Simulation summary

When an ordered monolayer of the thiol C4H10S (R-SH → RS* + H*, R = butyl, H* on a surface anion) on bare MgO(100) surface is calculated with optB88-vdW on rev-vdW-DF2 geometries (remark: not checked against measurements; a small difference, which magnifies errors; at one density or more, protons moved, so the layer isn't quite the equation's product), the reaction energy ΔEr per molecule inserted into the monolayer (from 3.25 to 3.79 molecules/nm², negative if downhill) is -0.6 eV and the reaction energy ΔEr per molecule inserted into the monolayer (from 3.79 to 4.55 molecules/nm², negative if downhill) is -1.3 eV. When an ordered monolayer of the phosphonic acid C12H24F3O3P (R-PO(OH)2 → RPO3H* + ½ H2, R = 12,12,12-trifluorododecyl) on bare Rh(111) is calculated with r2SCAN+rVV10 on rev-vdW-DF2 geometries (remark: not checked against measurements; a small difference, which magnifies errors), the reaction energy ΔEr per molecule inserted into the monolayer (from 3.22 to 4.02 molecules/nm², negative if downhill) is -3.0 eV and the reaction energy ΔEr per molecule inserted into the monolayer (from 4.02 to 4.60 molecules/nm², negative if downhill) is -2.3 eV. When an ordered monolayer of the carboxylic acid C5H10O2 (R-COOH → RCOO* + ½ H2, R = butyl) on pristine (0001) facet of Re is calculated with r2SCAN+rVV10 on rev-vdW-DF2 geometries (remark: not checked against measurements; a small difference, which magnifies errors), the reaction energy ΔEr per molecule inserted into the monolayer (from 3.81 to 4.36 molecules/nm², negative if downhill) is -2.1 eV and the reaction energy ΔEr per molecule inserted into the monolayer (from 4.36 to 5.08 molecules/nm², negative if downhill) is -1.5 eV. We ran r2SCAN+rVV10 on rev-vdW-DF2 geometries on an ordered monolayer of the sulfonic acid C10H5F17O3S (R-SO3H → RSO3* + H*, R = 1H,1H,2H,2H-perfluorodecyl, H* on a surface anion) on bare GaN(10-10) (remark: not checked against measurements; a small difference, which magnifies errors) and found that its reaction energy ΔEr per molecule inserted into the monolayer (from 2.03 to 2.43 molecules/nm², negative if downhill) is -4.6 eV and its reaction energy ΔEr per molecule inserted into the monolayer (from 2.43 to 3.04 molecules/nm², negative if downhill) is -5.1 eV. We ran rev-vdW-DF2 on an ordered monolayer of the alcohol C8H18O (R-OH → RO* + ½ H2, R = octyl) on bare NiAl(110) (remark: not checked against measurements; a small difference, which magnifies errors) and found that its reaction energy ΔEr per molecule inserted into the monolayer (from 3.46 to 4.33 molecules/nm², negative if downhill) is -1.9 eV. When an ordered monolayer of the thiol C6H6S (R-SH → RS* + ½ H2, R = phenyl) on bare Al(111) is calculated with r2SCAN+rVV10 on rev-vdW-DF2 geometries (remark: not checked against measurements; a thicker slab binds a little more weakly; a small difference, which magnifies errors), the reaction energy ΔEr per molecule inserted into the monolayer (from 3.63 to 4.15 molecules/nm², negative if downhill) is -1.2 eV and the reaction energy ΔEr per molecule inserted into the monolayer (from 4.15 to 4.84 molecules/nm², negative if downhill) is -0.9 eV. We ran rev-vdW-DF2 on an ordered monolayer of the alcohol C10H5F17O (R-OH → RO* + H*, R = 1H,1H,2H,2H-perfluorodecyl, H* on a surface anion) on (001) face of bare monoclinic HfO2 (remark: not checked against measurements; the surface may rebuild to a lower form; a small difference, which magnifies errors; at one density or more, the reference surface relaxed to a lower form) and found that its reaction energy ΔEr per molecule inserted into the monolayer (from 1.90 to 2.53 molecules/nm², negative if downhill) is -2.6 eV. We ran BEEF-vdW on rev-vdW-DF2 geometries on an ordered monolayer of the thiol C12H26S (R-SH → RS* + ½ H2, R = dodecyl) on bare CoSi2(111), ending in a Si-Co-Si trilayer (remark: not checked against measurements; a small difference, which magnifies errors) and found that its reaction energy ΔEr per molecule inserted into the monolayer (from 3.28 to 4.10 molecules/nm², negative if downhill) is -0.8 eV and its reaction energy ΔEr per molecule inserted into the monolayer (from 4.10 to 5.47 molecules/nm², negative if downhill) is 3.4 eV. When an ordered monolayer of the carboxylic acid C12H24O2 (R-COOH → RCOO* + ½ H2, R = undecyl) on pristine (111) facet of Ir is calculated with r2SCAN+rVV10 on rev-vdW-DF2 geometries (remark: not checked against measurements; a thicker slab probably binds a little more strongly; a small difference, which magnifies errors), the reaction energy ΔEr per molecule inserted into the monolayer (from 3.93 to 4.49 molecules/nm², negative if downhill) is -2.4 eV and the reaction energy ΔEr per molecule inserted into the monolayer (from 4.49 to 5.24 molecules/nm², negative if downhill) is -0.7 eV. We ran r2SCAN+rVV10 on rev-vdW-DF2 geometries on an ordered monolayer of the amine C6H7N (R-NH2 → RNH2*, R = phenyl) on bare Ti(0001) (remark: not checked against measurements; r2SCAN+rVV10's magnetism here may be an artefact; a small difference, which magnifies errors; at one density or more, not every molecule is bonded to the surface; at one density or more, a ring has leant over, and binds through its carbons; at one density or more, without spin, though the layer may be magnetic) and found that its reaction energy ΔEr per molecule inserted into the monolayer (from 3.37 to 3.85 molecules/nm², negative if downhill) is 3.8 eV and its reaction energy ΔEr per molecule inserted into the monolayer (from 3.85 to 4.49 molecules/nm², negative if downhill) is -0.7 eV. When an ordered monolayer of the phosphonic acid C12H27O3P (R-PO(OH)2 → RPO3H* + H*, R = dodecyl, H* on a surface anion) on (001) face of bare monoclinic ZrO2 is calculated with r2SCAN+rVV10 on rev-vdW-DF2 geometries (remark: not checked against measurements; the surface may rebuild to a lower form; a small difference, which magnifies errors; at one density or more, includes a rearrangement of the surface; at one density or more, protons moved, so the layer isn't quite the equation's product), the reaction energy ΔEr per molecule inserted into the monolayer (from 2.48 to 3.73 molecules/nm², negative if downhill) is -3.8 eV. When an ordered monolayer of the phosphonic acid C11H23O3P (R-PO(OH)2 → RPO3H* + H*, R = undec-10-enyl, H* on a surface anion) on clean wurtzite ZnO(10-10) is calculated with optB88-vdW on rev-vdW-DF2 geometries (remark: not checked against measurements; a small difference, which magnifies errors; at one density or more, a proton has passed between the heads, so the equation gives their average form), the reaction energy ΔEr per molecule inserted into the monolayer (from 2.98 to 3.98 molecules/nm², negative if downhill) is -3.3 eV. When an ordered monolayer of the alcohol C12H26O (R-OH → RO* + H*, R = dodecyl, H* on a surface anion) on bare SnO2(110) in the rutile structure is calculated with rev-vdW-DF2 (remark: not checked against measurements; sensitive to the slab's thickness; a small difference, which magnifies errors; at one density or more, protons moved, so the layer isn't quite the equation's product), the reaction energy ΔEr per molecule inserted into the monolayer (from 3.11 to 4.66 molecules/nm², negative if downhill) is -1.6 eV. When an ordered monolayer of the phosphonic acid C12H27O3P (R-PO(OH)2 → RPO3H* + ½ H2, R = dodecyl) on bare RuAl(110) surface is calculated with optB88-vdW on rev-vdW-DF2 geometries (remark: not checked against measurements; r2SCAN+rVV10's magnetism here may be an artefact; a small difference, which magnifies errors), the reaction energy ΔEr per molecule inserted into the monolayer (from 3.19 to 3.99 molecules/nm², negative if downhill) is -3.2 eV. When an ordered monolayer of the phosphonic acid C11H26NO3P (R-PO(OH)2 → RPO3H* + ½ H2, R = 11-aminoundecyl) on pristine (110) facet of Ta is calculated with r2SCAN+rVV10 on rev-vdW-DF2 geometries (remark: not checked against measurements; a small difference, which magnifies errors), the reaction energy ΔEr per molecule inserted into the monolayer (from 3.72 to 4.35 molecules/nm², negative if downhill) is -3.7 eV and the reaction energy ΔEr per molecule inserted into the monolayer (from 4.35 to 5.21 molecules/nm², negative if downhill) is -4.3 eV. When an ordered monolayer of the carboxylic acid C19H38O2 (R-COOH → RCOO* + ½ H2, R = octadecyl) on clean θ-TaN(0001) (Ta-terminated) is calculated with rev-vdW-DF2 (remark: not checked against measurements; the uncoated surface has a lower, rebuilt form; a small difference, which magnifies errors; at one density or more, a carboxylate has bent over, and binds through its carbon too), the reaction energy ΔEr per molecule inserted into the monolayer (from 4.48 to 5.38 molecules/nm², negative if downhill) is -2.5 eV.